With DFT (PBEsol), we obtain for the band of the rock of CH3 bonded to C (mixed with the rock of CH2 bonded to C and O; the 3rd highest in wavenumber of 3 such; 4 modes per cell) at the reacting site after the step O-H* + Si(OEt)4 → O-Si(OEt)3* + EtOH on a-InGaZnO4 (6.9 OH/nm²) (1.2 nm² supercell) (remark: such values missed their lab check in r2SCAN+rVV10; one small patch, and a learned potential made the glass; the product may have lower forms) a harmonic band position averaged over modes with intensities as weights of 769 cm-1.
Calculations on Au diffusion via vacancies in C1 Mo1 (P-6m2, no. 187) (C-site substitutional–vacancy pair, vacancy also on the C site) with DFT (r2SCAN) yield a Bader charge on Au at the saddle point of -0.79 e, an Au magnetic moment at the saddle point of 0 μB, a saddle-point relaxation volume of 18.8 Å³, a shortest Au–Mo separation in the transition-state geometry of 2.39 Å and a shortest Au–C separation in the transition-state geometry of 2.84 Å.
Calculations on a shorted capacitor of wurtzite AlN (0001) between Ti-ended TiN(111) electrodes (8 cation planes thick, rock-salt TiN strained to fit the film, abrupt single-domain model, with 1 N added for each outermost cation at its top interface, at the bottom electrode) with r2SCAN+rVV10 (remark: this method missed its lab check; an electrode reconstructed; includes any change in the interface's bonding) yield a change in electron Schottky barrier height on polarization reversal (P away from minus toward the electrode) of -0.45 eV and an effective screening length λ_eff of -0.015 Å.
With optB86b-vdW on r2SCAN geometries, we obtain for Li diffusion via vacancies in N1 Nb2 (P-31m, no. 162) (Nb-site substitutional–vacancy pair, vacancy also on the Nb site) (remark: not checked against measurements) a solute–vacancy binding energy (positive = attractive) of 0.31 eV.
With DFT (r2SCAN), we obtain for an O-decorated regular Ge-Ge bond near the Ge(001)/nitrided GeO2 interface (d_int = 1.1 Å (in Ge, from interface #2)) (remark: one site in one model; a metastable level in HSE06; its rebonding leaves an atom further out short of a bond; the same calculation in HSE06 missed its lab check) a thermodynamic charge-state transition energy (+2/+1) from the top of the germanium valence band of 0.10 eV.
With PBE0-D3(BJ)//ωB97X-D3(BJ), we obtain for the product complex for the gas-phase silylation reaction Ta(CH3O)5 + Si2H6 → Ta(CH3O)4(SiH3) + SiH3OCH3 (multiplicity: singlet) (remark: not checked against measurements) a ΔH_298 with respect to the isolated reactants of -0.3 kJ mol⁻¹.
Calculations on Cu_i at the Sb-terminated core of the 30° Shockley partial in Al1 Sb1 (F-43m, no. 216) (Burgers vector 1/6⟨112⟩, line along ⟨110⟩, glide plane (111), core structure: glide set, with its core atoms paired along the line, one defect per 17.5 Å of line) with HSE06 on r2SCAN geometries (remark: not checked against measurements; includes the potential of a charged line, which depends on the cell) yield a charge transition level ε(+1/-1) at the dislocation core, relative to the bulk VBM of 0.31 eV.
With PBEsol on r2SCAN geometries, we obtain for a Nb-for-Ta substitution in N5 Ta4 (I4/m, no. 87) (remark: not checked against measurements) a Nb impurity formation energy, referenced to bulk Nb and bulk Ta of 0.06 eV.
With binary-encounter-Bethe (BEB) theory on G0W0 levels//ωB97X-D3(BJ), we obtain for gaseous Cu(acac)(CO) (name: (acetylacetonato)(carbonyl)copper) (remark: not checked against measurements) a total electron ionization cross section at 10 eV of 0.370 Å², a total electron ionization cross section at 12 eV of 1.14 Å², a total electron ionization cross section at 15 eV of 2.77 Å², a total electron ionization cross section at 20 eV of 6.87 Å², a total electron ionization cross section at 30 eV of 13.5 Å² and a total electron ionization cross section at 50 eV of 19.7 Å².
Calculations on a kink in the step along [1-10] on the (110) surface of Rh (Fm-3m) (unreconstructed, from the vicinal (10 11 -2) surface with kinks 10.7 Å apart and terraces 9.9 Å wide, mean over the Rh atoms with 7 neighbours within 3.20 Å) with DFT (PBEsol) yield a displacement u⊥ from the bulk lattice site (normal to the vicinal plane, positive outwards) of -0.12 Å, a mean bond-length relaxation (d − d_bulk)/d_bulk of -2.0 % and an εd − EF (occupied states only) of -2.36 eV.
Calculations on interstitial H in amorphous In-Ga-Mg oxide (In:Ga:Mg = 1:1:1) (154-atom sample no. 4) with r2SCAN + transition-state theory (remark: a learned potential made the glass; the activation energy is too high, to judge by measurements on In-Ga-Zn oxides) yield a lg(D / cm² s⁻¹) at 100 °C for q = +1 of -19.6, a lg(D / cm² s⁻¹) at 200 °C for q = +1 of -15.6, a lg(D / cm² s⁻¹) at 300 °C for q = +1 of -13.0 and a lg(D / cm² s⁻¹) at 400 °C for q = +1 of -11.1.
Calculations on the gas-phase dissociation Cu(acac)(thf)⁺ → Cu(acac) + THF⁺ (acac: acetylacetonato, thf: tetrahydrofuran) with ωB97M-V//ωB97X-D3(BJ) (remark: not checked against measurements) yield a ΔE_diss(0 K) of 3.74 eV.
Calculations on interstitial H in the near-interface region of the HfO2/GaN(0001) system (interface 2: HfO2 on the (000-1) N-terminated face of GaN, site 0.1 Å into the GaN, bonded to 1 N at q = +1, to 2 Hf at q = -1) with HISS (remark: one site in one model; the same calculation in HSE06 missed its lab check) yield an energy of the +1/-1 transition level relative to the valence-band edge of GaN of 3.37 eV.
Calculations on a C-for-O substitution adjacent to a Sc-for-Hf substitution in monoclinic HfO2 (P2_1/c, no. 14) (charge +2, spin 1/2, on the O site with 3 Hf at a mean 2.08 Å, about C1 symmetry, nucleus: O with 1 C at 1.37 Å, 1 Hf at 2.17 Å and 1 Sc at 2.24 Å, 1.37 Å from the atom with the most spin) with r2SCAN on HSE06 geometries (remark: in a test radical the isotropic part was over 25% off the all-electron value) yield a ¹⁷O isotropic hyperfine coupling constant of -23.4 MHz and an anisotropic part b of the ¹⁷O hyperfine interaction (A∥ = a_iso + 2b) of -20.6 MHz.
Calculations on the decomposition of SiH3Cl* to SiH3* + Cl* over silicon-terminated tetragonal MoSi2(112) with preadsorbed fluorine (16.9 atoms/nm²) (1.24 nm² surface supercell) with harmonic transition-state theory on RPBE//rev-vdW-DF2 (remark: the surface itself rearranges; the layer rearranges into a higher form than its reference, and a lower one may exist; the layer has a lower arrangement that the search missed; may include a further rebuilding of the surface) yield a log10 of the site-normalized backward rate constant in s⁻¹ at unit coverages, 300 °C of -0.3.
With HSE06 on r2SCAN geometries, we obtain for an O atom (bonded to 2 In and 2 Zn; 3.20 Å from the defect) at an O vacancy (charge +2; the missing O was bonded to 1 Ga and 3 Zn; nearest metals Zn at 1.7 Å, Ga at 2.3 Å, Ga at 2.6 Å, Zn at 2.8 Å and Zn at 2.8 Å) in amorphous In-Ga-Zn-O (In:Ga:Zn = 1:3:6) (remark: such values missed their lab check; a learned potential made the glass; includes a lasting rearrangement of the glass) a ¹⁷O C_Q of 1.95 MHz.